Computed values

alpha-titanium trichloride; optB88-vdW; total magnetic moment per atom 0.25 μB per atom
Co2 F8 Mn1 Zn1 in Pm; r²SCAN; total magnetic moment per atom 0.92 μB per atom
LiCrPBr in P3m1, (11-20) surface, 7.0 Å film; HSEsol; total magnetic moment per atom 0.75 μB per atom
C2/c clinoferrosilite (ferrous metasilicate); GGA-PBE; total magnetic moment per atom 0.80 μB per atom
Sr2FeO4 in I4/mmm, (001) surface, 18.7 Å film; GGA-PBE; total magnetic moment per atom 0.47 μB per atom
Ni2FePt in P4/mmm; r²SCAN; total magnetic moment per atom 1.32 μB per atom
cobalt aluminide (CoAl) in R-3m, (10-10) surface, slab thickness = 4.6 Å; revPBE; total magnetic moment per atom 0.42 μB per atom
Fe2CoPt in Cmcm, (001) surface, 4.1 Å film; r²SCAN; total magnetic moment per atom 2.19 μB per atom
Br1 Cl5 Co1 Ni2 in Cm; TASK; total magnetic moment per atom 0.78 μB per atom
L21 Ni2MnSn; LDA; total magnetic moment per atom 0.94 μB per atom; vs observed: saturation moment per atom 1.01 μB (L21)
Fe1 Ni1, slab model of the (101) surface, thickness ≈ 10 Å, Mn substituted for the outermost Fe; GGA-PBEsol; total magnetic moment per atom 1.77 μB per atom
Co1 Fe1 in P-6m2, (11-20) surface, slab thickness = 3.6 Å; GGA-PBE (remark: doubtful); total magnetic moment per atom 2.27 μB per atom
cobalt (Co), slab model of the (0001) surface, thickness ≈ 14 Å, Rh substituted for the outermost Co; GGA-PBE; total magnetic moment per atom 1.34 μB per atom
chromium(II) fluoride (CrF2) in P21/c, (010) surface, slab thickness = 4.6 Å; PBE+U; total magnetic moment per atom 1.33 μB per atom
perovskite yttrium chromite, (100) surface, slab thickness = 8.4 Å; GGA-PBE (remark: not the ground state); total magnetic moment per atom 0.60 μB per atom
Co1 Fe2 Pd1 in P4/mmm, (110) surface, slab thickness = 7.6 Å; GGA-PBE; total magnetic moment per atom 1.98 μB per atom
Co4 Fe2 Ni1, slab model of the (100) surface, approximately 10 Å thick, indexed in the ordered unit cell, with Pt on the outermost Co sites; r²SCAN; total magnetic moment per atom 1.76 μB per atom
PdAu, (11-20) film, about 8 Å thick ({110} on the underlying cubic axes), with Ni for the outermost Pd; GGA-PBEsol; total magnetic moment per atom 0.20 μB per atom
hexagonal iron telluride; GGA-PBEsol; total magnetic moment per atom 0.75 μB per atom
Co1 Cu4, slab model of the (100) surface, ~7 Å thick ({211} of the parent cubic lattice); GGA-PBEsol; total magnetic moment per atom 0.31 μB per atom
chromium tantalate (CrTaO4) in Cmmm, (010) surface, slab thickness = 9.8 Å; GGA-PBEsol; total magnetic moment per atom 0.50 μB per atom
Co1 Fe5 Ga2 Ti4 in Amm2; GGA-PBE (remark: doubtful); total magnetic moment per atom 0.57 μB per atom
Bi1 Mn1 Sb1 Te4 in R3m, ultrathin sheet, 2-layer slab; LDA; total magnetic moment per atom 0.71 μB per atom
Co2 Rh1 in Immm, (010) surface, slab thickness = 9.0 Å; LDA; total magnetic moment per atom 1.53 μB per atom